Calculated properties

* Hf2ZrCN2 (10-10) (No. 194): r2SCAN meta-GGA CO adsorption energy (r2SCAN) -1.62 eV
* KBa7Ni9Ru3Zn4GeAs15 (001) (No. 25): r2SCAN meta-GGA CO adsorption energy (r2SCAN) -0.21 eV
* Pd20Te7 (R-3): r2SCAN meta-GGA (remark: −1.41 eV on another face) CO adsorption energy (r2SCAN) -1.84 eV
* Hf4P3N2 (No. 194), slab: large: r2SCAN meta-GGA (remark: −0.55 eV on another face) CO adsorption energy (r2SCAN) -1.02 eV
* Ag2MoO4 (010) (No. 62), slab: large: r2SCAN meta-GGA CO adsorption energy (r2SCAN) -0.68 eV
* Pd7B4 (100) (No. 15), slab: large: r2SCAN meta-GGA CO adsorption energy (r2SCAN) -1.23 eV
* Ti7MoN8 (100) (No. 225): r2SCAN meta-GGA CO adsorption energy (r2SCAN) -1.69 eV
* Lu2Hf2ZrC2N3 (001) (No. 139), slab: large: r2SCAN meta-GGA CO adsorption energy (r2SCAN) -1.08 eV
* KIr2Si2 (001) (No. 139), slab: large: r2SCAN meta-GGA CO adsorption energy (r2SCAN) -0.40 eV
* Cu2RuCl5 (20-1) (No. 8), slab: large: r2SCAN meta-GGA CO adsorption energy (r2SCAN) -0.86 eV
* Mg5Rh2Pd (001) (No. 71): r2SCAN meta-GGA CO adsorption energy (r2SCAN) -0.58 eV